DFT results

1. cubic indium sesquioxide, (Zn_In–V_In) defect complex, charge -1, spin 1/2, on the In site with 6 O at a mean 2.18 Å and the In site with 6 O at a mean 2.19 Å, about C1 symmetry, nucleus: In with 6 O at 2.14 to 2.35 Å, 3.21 Å from the atom with the most spin: r2SCAN on HSE06 geometries (remark: the isotropic part lacks core polarization) isotropic ¹¹⁵In hyperfine coupling a -48.3 MHz, axial ¹¹⁵In hyperfine coupling b (A∥ = a + 2b) -0.88 MHz